| crystal | space group | system | functional | remark | result |
|---|---|---|---|---|---|
| Cu | Fm-3m | freestanding 1.86-nm-thick (111)-oriented thin film, 9 layers of atoms, upper face decorated with ordered hydrogen adatoms at an areal density of 9 nm⁻² | RPBE on rescaled r2SCAN geometries | this method missed its lab check on elements' work functions | mean work function φ (upper and lower surfaces) 4.62 eV |
| adsorbed BH on the (110) surface of molybdenum | - | 1.12 nm² surface supercell | rev-vdW-DF2 | - | work function of the adsorbate-covered surface at 22.3 per nm² 4.44 eV; mean atoms-in-molecules (Bader) net charge per adsorbate at 22.3 per square nanometre -0.25 e |
| an adlayer of CH3O on Ru(10-15) | - | 1.35 nm² cell | rev-vdW-DF2 | a forced packing, past saturation | work function of the adsorbate-covered surface at 11.8 per nm² 3.27 eV; mean atoms-in-molecules (Bader) net charge per adsorbate at 11.8 per square nanometre -0.50 e |